Calculated properties

r2SCAN meta-GGA predicts that a (001) film of Ti3SiC (about 12 Å thick (on the ordered crystal's own axes)) has a WF of 4.03 eV.
r2SCAN meta-GGA predicts that the (001) surface of CuSn2 (Pnma) (17.6 Å film) has a WF of 4.50 eV.
r2SCAN+SOC predicts that the (11-20) surface of ordered Zr0.5Ti0.5PtSi (R3m) (6.3 Å film) has a WF of 4.02 eV.
r2SCAN meta-GGA predicts that the (001) surface of ScZr2Bi (Cmcm) (6.4 Å film) has a WF of 3.55 eV.
r2SCAN+rVV10 gives the (110) surface of MnNiSn (F-43m) (8.2 Å film) a WF of 4.39 eV.
r2SCAN meta-GGA gives the (100) surface of Co2PtPd (P4/nmm) (6.6 Å film) a WF of 4.68 eV.
GAM gives a (100) film of V3C (about 8 Å thick) (remark: doubtful) a WF of 4.03 eV.
BLYP gives the (110) surface of V2Mo13 (P-1) (8.3 Å film) a WF of 3.05 eV.
DFT (PBEsol) predicts that the (100) surface of MnCoGa (I4mm) (7.4 Å film) has a WF of 4.04 eV.
HSE06 hybrid DFT gives a (110)-oriented slab of SrCaAuAg (about 8 Å thick, with Cu for the outermost Ag) a WF of 2.57 eV.
HSE06 hybrid DFT gives the (010) surface of AgTeI (C2/m) (8.4 Å film) a WF of 5.43 eV.
r2SCAN meta-GGA gives the (001) surface of Ir2Ni (Pnma) (3.9 Å film) a WF of 4.59 eV.
r2SCAN+SOC predicts that the (010) surface of Sr3In4Ga2 (C2/m) (4.9 Å film) has a WF of 3.26 eV.
v2-sregTM predicts that the (10-11) surface of HfMn6Sn6 (P6/mmm) (12.2 Å film) has a WF of 4.41 eV.
HSE06 hybrid DFT predicts that the (10-10) surface of BaZn (P63/mmc) (12.0 Å film) has a WF of 2.55 eV.
HSE06 hybrid DFT gives the (010) surface of Ir2Al8Ge (C2/m) (7.1 Å film) a WF of 4.36 eV.